We ran DD-RSH-CAM on BiInO₃ (bismuth indate) in Pmc2₁, No. 26 (at the lattice parameters of BiGaO₃) and found that its theoretical bandgap energy is 4.0 eV.

When Mg₂Pb₄TeSSe₄ in C2/m, No. 12 is calculated with PBEsol, the theoretical bandgap energy is 0.3 eV.

We ran r2SCAN on Lu₄O in Pm3̄m, No. 221 and found that its theoretical bandgap energy is 0.0 eV.

When Mo₅RuCuAl in Pmm2, No. 25 is calculated with HSE06, the theoretical bandgap energy is 0.0 eV.

When MgZn₃Se₄ in P4̄m2, No. 115 is calculated with QSGW, the theoretical bandgap energy is 3.6 eV.

We ran HSE06 on AuAg₂In in P4/mmm, No. 123 and found that its theoretical bandgap energy is 0.0 eV.

We ran HSE06 on Sr₃Ca₃CoCu₂Al₃ in Cm, No. 8 (under 1 GPa pressure) and found that its theoretical bandgap energy is 0.0 eV.

We ran LDA on ScNi₄Cu in F4̄3m, No. 216 (under 6 GPa pressure) and found that its theoretical bandgap energy is 0.0 eV.